DFT results

* Mg₆SiSnGe in Imm2: PBE+D3(BJ) bulk modulus 55 GPa